Simulation summary

We ran MS1 on hexagonal Ag$_3$CuTi$_2$ (space group P-6m2) and found that its density of electronic states g(E) within roughly 0.4 eV on either side of the Fermi level is 0.721 states/eV per atom and its energy of mixing ΔE$_{mix}$ (reference states: TiCu$_2$ and TiAg$_2$, both in space group P6/mmm) is 32.38 meV/atom.